DFT results

Ge(100)-p(2×2) (clean, buckled dimers), surface Ge atom (bonded to 3 Ge, and to C of the adsorbate; 0.7 Å below the adsorbate-free surface's top heavy atom) beside reacted W(CO)6 (split into C5O5W (on Ge) and CO (on Ge)), adsorbed at an areal density of 0.78/nm² | r²SCAN+rVV10 (remark: other products may be lower) | shortest Ge–Ge bond 2.50 angstrom | maximum bond distance r<sub>max</sub>(Ge–Ge) 2.58 angstrom | germanium–carbon bond distance to the adsorbate 1.97 angstrom